DFT results

r²SCAN+rVV10 predicts that ErH₂(BH₄) in P1̄, No. 2 has a density of 4.53 g/cm³ and an energy above competing phases of 52 meV/atom. rev-vdW-DF2 predicts that GaAlTeSe₂ in Cc, No. 9 has a density of 4.70 g/cm³ and an energy above competing phases of 51 meV/atom. r²SCAN+U gives NiTiMoO₆ in P2₁/c, No. 14 a density of 5.18 g/cm³ and an energy above competing phases of 26 meV/atom. r²SCAN+U predicts that YMnInO₅ in P4/nmm, No. 129 has a density of 5.89 g/cm³ and an energy above competing phases of 299 meV/atom. r²SCAN gives Ba₃ScRhBi₄ in P4̄m2, No. 115 a density of 7.22 g/cm³, an energy above competing phases of 183 meV/atom, a cohesive energy of 3.56 eV/atom and a states at Fermi level of 0.76 per eV per atom. r²SCAN gives Pt2Au2IrO5 in P4/mbm a density of 12.77 g/cm³, an energy above competing phases of 405 meV/atom, a cohesive energy of 4.13 eV/atom and a states at Fermi level of 0.49 per eV per atom. GGA-PBEsol predicts that La₂CuIn in Fm3̄m, No. 225 has a density of 7.05 g/cm³, an energy above competing phases of 117 meV/atom and a states at Fermi level of 1.21 per eV per atom. r²SCAN+rVV10 gives BiScO₂ in P6₃/mmc, No. 194 a density of 7.52 g/cm³, an energy above competing phases of 127 meV/atom, a cohesive energy of 5.71 eV/atom and a states at Fermi level of 0.11 per eV per atom.